{"formula": "gas-phase abstraction pathway from In(CH3)3 + NH2 to In(CH2)(CH3)2 + NH3", "xc": "ωB97M-V//ωB97X-D3(BJ)", "Eckart tunneling correction factor for the highest transition state at 100 °C": 5.1, "Eckart tunneling correction factor for the highest transition state at 200 °C": 2.8, "Eckart tunneling correction factor for the highest transition state at 300 °C": 2, "Eckart tunneling correction factor for the highest transition state at 400 °C": 1.7}
{"formula": "gas-phase reaction Al(CH3)2Cl + CH3CH2OH → Al(CH3CH2O)(CH3)Cl + CH4", "xc": "ωB97M-V//ωB97X-D3(BJ)", "Eckart tunneling correction factor for the highest transition state at 100 °C": 1, "Eckart tunneling correction factor for the highest transition state at 200 °C": 1, "Eckart tunneling correction factor for the highest transition state at 300 °C": 1, "Eckart tunneling correction factor for the highest transition state at 400 °C": 1}
{"formula": "gas-phase protolysis Rh(C2H4)2Cp + CH3C(O)OH → Rh(CH3C(O)O)(C2H4)2 + CpH", "xc": "ωB97M-V//ωB97X-D3(BJ)", "Eckart tunneling correction factor for the highest transition state at 100 °C": 5.1, "Eckart tunneling correction factor for the highest transition state at 200 °C": 2.6, "Eckart tunneling correction factor for the highest transition state at 300 °C": 1.9, "Eckart tunneling correction factor for the highest transition state at 400 °C": 1.6}
{"formula": "gas-phase protolysis Rh(C2H4)2(acac) + PH3 → Rh(C2H4)2(PH2) + Hacac", "case": "Hacac: acetylacetone (enol), acac: acetylacetonate", "xc": "ωB97M-V//ωB97X-D3(BJ)", "Eckart tunneling correction factor for the highest transition state at 100 °C": 1, "Eckart tunneling correction factor for the highest transition state at 200 °C": 1, "Eckart tunneling correction factor for the highest transition state at 300 °C": 1, "Eckart tunneling correction factor for the highest transition state at 400 °C": 1}
{"formula": "gas-phase protolysis Hf(N(CH3)2)4 + CH3CH(CH3)OH → Hf(CH3CH(CH3)O)(N(CH3)2)3 + HN(CH3)2", "xc": "ωB97M-V//ωB97X-D3(BJ)", "Eckart tunneling correction factor for the highest transition state at 100 °C": 1, "Eckart tunneling correction factor for the highest transition state at 200 °C": 1, "Eckart tunneling correction factor for the highest transition state at 300 °C": 1, "Eckart tunneling correction factor for the highest transition state at 400 °C": 1}
{"formula": "the gas-phase silylation MoO2Br2 + Si2Cl6 → MoO2(SiCl3)Br + SiBrCl3", "xc": "ωB97M-V//ωB97X-D3(BJ)", "Eckart tunneling correction factor for the highest transition state at 100 °C": 1, "Eckart tunneling correction factor for the highest transition state at 200 °C": 1, "Eckart tunneling correction factor for the highest transition state at 300 °C": 1, "Eckart tunneling correction factor for the highest transition state at 400 °C": 1}
{"formula": "the gas-phase abstraction Rh(MeCp)(chd) + Cl → Rh(cyclo[CH2CHCHCHCHCH])(MeCp) + HCl", "case": "chd: 1,3-cyclohexadiene", "xc": "ωB97M-V//ωB97X-D3(BJ)", "Eckart tunneling correction factor for the highest transition state at 100 °C": 1, "Eckart tunneling correction factor for the highest transition state at 200 °C": 1, "Eckart tunneling correction factor for the highest transition state at 300 °C": 1, "Eckart tunneling correction factor for the highest transition state at 400 °C": 1}
{"formula": "the gas-phase ligand exchange SnCl2 + Si(CH3)3(N(CH3)2) → Sn(N(CH3)2)Cl + SiCl(CH3)3", "xc": "ωB97M-V//ωB97X-D3(BJ)", "Eckart tunneling correction factor for the highest transition state at 100 °C": 1, "Eckart tunneling correction factor for the highest transition state at 200 °C": 1, "Eckart tunneling correction factor for the highest transition state at 300 °C": 1, "Eckart tunneling correction factor for the highest transition state at 400 °C": 1}